First-principles data

Formula & Space group & Case & Theory & Result \\
\hline
GaN & - & $\mathrm{Ru_{Ga}}$ defect, charge 0, spin 1/2, about Cs symmetry, nucleus: Ga with 4 N at 1.94 to 1.95 Å, 3.17 Å from the atom with the most spin, mean of 2 alike & HSE06 & nuclear quadrupole coupling constant (NQCC) of gallium-69 -3.53 MHz; η$_{EFG}$ 0.57; net spin within the atom's Voronoi cell 0.000 electrons; l = 0 projected spin population in the atom's PAW sphere -0.001 electrons; p-orbital spin population in the atom's PAW sphere -0.001 electrons \\
beta-Ga$_2$O$_3$ & C2/m, #12 & $\mathrm{Hf_{Ga}}$-$\mathrm{Zn_{Ga}}$ associate, charge +1, spin 1/2, on the Ga site with 4 O at a mean 1.84 Å and the Ga site with 6 O at a mean 2.00 Å, about C1 symmetry, nucleus: Ga with 4 O at 1.83 to 1.88 Å, 3.26 Å from the atom with the most spin & DD-PBE0 on HSE06 geometries & nuclear quadrupole coupling constant (NQCC) of gallium-69 20.6 MHz; net spin within the atom's Voronoi cell -0.003 electrons \\